First-principles data

With hybrid DFT (HSE06), we obtain for ZnNiMnO4 (P4122, #91) a theoretical band gap of 2.48 eV.

With hybrid DFT (HSE06), we obtain for CsTa3O6(SeO3)2 (P-3m1, #164) a theoretical band gap of 4.18 eV.

Calculations on YCrF6 (Fm-3m, #225) with hybrid DFT (HSE06) yield a theoretical band gap of 5.77 eV.

With hybrid DFT (HSE06), we obtain for (H3O)(HF)3F (P-1, #2) a theoretical band gap of 9.81 eV.

Calculations on Pd15AuSn4 (P4/mmm, #123) with DFT (r2SCAN) yield a theoretical band gap of 0.00 eV.

With DFT (r2SCAN), we obtain for Li4Zn2SnGe (P-4m2) a theoretical band gap of 0.00 eV.

Calculations on Ba3Cu2PuO9 (C2/m, #12) with hybrid DFT (HSE06) yield a theoretical band gap of 1.91 eV.

Calculations on K2SrBr2Cl2 (C2/m, #12) with hybrid DFT (HSE06) yield a theoretical band gap of 5.69 eV.

Calculations on Rb2ScSe3 (Cmcm, #63) with r2SCAN+rVV10 yield a theoretical band gap of 0.00 eV.

Calculations on KSrScCl6 (P-31c, #163) with hybrid DFT (HSE06) yield a theoretical band gap of 5.76 eV.

Calculations on K4CuAgSb2 (C2/m, #12) with hybrid DFT (HSE06) yield a theoretical band gap of 1.72 eV.

With DFT (r2SCAN), we obtain for ScPtAl5 (P4/mmm) a theoretical band gap of 0.00 eV.

With hybrid DFT (HSE06), we obtain for CsLi2ICl2 (P21/m, #11) a theoretical band gap of 5.98 eV.

Calculations on BaFe2F7 (P21/c, #14) with hybrid DFT (HSE06) yield a theoretical band gap of 1.53 eV.

Calculations on Pa2GeSbH2 (P-3m1) with DFT (r2SCAN) yield a theoretical band gap of 0.05 eV.

Calculations on Rb2SrCeS4 (P2/m, #10) with hybrid DFT (HSE06) yield a theoretical band gap of 2.04 eV.

With hybrid DFT (HSE06), we obtain for Sc2InPuO8 (Cmmm, #65) a theoretical band gap of 2.58 eV.

Calculations on ordered Ba0.25Sr0.25Ca0.5Se (P2/m, #10) with hybrid DFT (HSE06) yield a theoretical band gap of 2.81 eV.

With hybrid DFT (HSE06), we obtain for C26H20FeN10O4S2 (P-1, #2) a theoretical band gap of 1.82 eV.

Calculations on C8H22N2O7 (P21) with r2SCAN+rVV10 yield a theoretical band gap of 5.25 eV.

Calculations on BiCmRu2O7 (Imma, #74) with DFT (r2SCAN) yield a theoretical band gap of 0.00 eV.

Calculations on BaHgSbH (P3m1, #156) with hybrid DFT (HSE06) yield a theoretical band gap of 0.53 eV.

Calculations on Zn2FeIrO6 (P21/c, #14) with hybrid DFT (HSE06) yield a theoretical band gap of 0.97 eV.

Calculations on BaAgBiSe3 (P21/m, #11) with hybrid DFT (HSE06) yield a theoretical band gap of 1.58 eV.

Calculations on Y3Ag3HfTe8 (R-3m) with hybrid DFT (HSE06) yield a theoretical band gap of 1.12 eV.

Calculations on YBiCr2O6 (R3, #146) with hybrid DFT (HSE06) yield a theoretical band gap of 3.49 eV.

With DFT (r2SCAN), we obtain for PdCu2Al3 (P4/mmm, #123) a theoretical band gap of 0.00 eV.

With hybrid DFT (HSE06), we obtain for Sr2Pb2ErCu3O8 (P4/mmm) (remark: 4f levels left out) a theoretical band gap of 2.20 eV.

Calculations on C6H9N15O4 (P-1, #2) with hybrid DFT (HSE06) yield a theoretical band gap of 2.30 eV.

With hybrid DFT (HSE06), we obtain for C10H10Li2O8S2 (P21/c, #14) a theoretical band gap of 3.80 eV.

Calculations on SrLaTi2O6 (I-42m, #121) with hybrid DFT (HSE06) yield a theoretical band gap of 0.00 eV.

With DFT (r2SCAN), we obtain for Sc2InC (R-3m, #166) a theoretical band gap of 0.00 eV.